Computed values

Within hybrid DFT (HSE06), a (001)-oriented Mg5YAg6 surface [P2/m, no. 10] (thickness t = 7.1 Å) (remark: doubtful: it includes the strain energy of another functional's geometry) is found to have a surface energy of 0.84 J/m2.
a (110)-oriented TaCoNiAl surface [F-43m, no. 216] (thickness t = 6.3 Å) was studied in HISS, where its calculated band gap equals 0.00 eV.